DFT results

Formula & Space group & System & Method & Remark & Result \\
\hline
Ti3AlC & Cmcm & - & r2SCAN & - & unscreened free-carrier plasma energy ħω_p 3.64 eV; minimum unscreened plasma energy over polarizations 1.94 eV; lowest plasmon excitation energy 17.95 eV; solar absorptance αs (opaque) 49 %; VLT (10 nm film) 26 %; spectral extent of optical hyperbolicity 0.00 eV \\
MnH10C8O12 & P-1, no. 2 & - & r²SCAN+U+rVV10 & - & site-averaged Mn spin moment (incl. induced contributions) 5 μB \\
Zr2Ti5Co2Pd & P4/mbm & - & r2SCAN & - & interband ε2 at 3 eV 20; interband ε2 at 5 eV 8.8 \\
Rb2AgLuF6 & Fm-3m & - & r2SCAN & - & energy above the ground-state hull 33 meV per atom; cohesive energy of the solid 4.57 eV per atom; density 5.12 g/cm³ \\
Cl4I2Tl2W & C2/m, no. 12 & - & r²SCAN+U+rVV10 & - & modulus of the iodine nuclear quadrupole coupling e²Qq/h 533 MHz; max. NQR freq. (I) 160 MHz; electric field gradient Vzz at Cl 10.8 ×10²¹ V/m²; asymmetry parameter of the electric field gradient at Cl 0.44; modulus of the chlorine nuclear quadrupole coupling e²Qq/h 21.3 MHz; max. NQR freq. (Cl) 11.0 MHz \\
NaLaP2Se6 & P-1 & - & r²SCAN+rVV10 & - & occupation n_5d per La atom 1.7; occupation n_4f per La atom 0.2; occupied La 4f band centre relative to the VBM -1.21 eV; occupation n_3p per P atom 3.0; occupation n_4p per Se atom 4.5; occupied Se 4p band centre relative to the VBM -2.06 eV \\
Ag2As2Na2Sr & R-3m, no. 166 & - & r2SCAN & - & CIE L* 68; CIELAB red-green coordinate a* -1; yellowness (b*) -1; CIELAB chroma C* 1 \\
Sc2Ni2Si & Immm & - & r2SCAN & - & reflectance trough wavelength 550 nm; reflectivity at the dip wavelength 45 % \\
Ge2Pd6S & P-62m, no. 189 & - & r2SCAN & - & E_form -0.38 eV per atom \\
Ga2LaNi4Zr & P-6m2, no. 187 & - & r2SCAN & metallic, and in good metals electrons carry most of the heat & electronic heat conductivity λe at 300 K by the Wiedemann–Franz–Lorenz law 18 W/mK; B/G 3.34; longitudinal elastic wave velocity (vl) 4.57 km/s; shear wave velocity 2.12 km/s; average speed of sound 2.38 km/s; Debye temp. 281 K; minimum lattice thermal conductivity 0.77 W/mK \\
C2H6N2S & P-1 & - & HSE06 & - & calculated smallest direct gap 5.00 eV; calculated electronic band gap Eg with SOC included 4.95 eV \\
Ba3MgIrO6 & R-3c & 193Ir Mössbauer spectrum & r2SCAN & - & δIS (Ir, rel. to Ir metal) -0.76 mm/s \\